Simulation summary

rev-vdW-DF2 gives HCHO adsorbed on CO-precovered Ru(0001) with 9.8 CO per nm² (in-plane cell area 1.02 nm²) a nearest-neighbour O_ads–Ru_surf distance of 2.13 angstrom, an intra-adsorbate C–H bond length of 1.10 angstrom and an intra-adsorbate C–O bond length of 1.23 angstrom.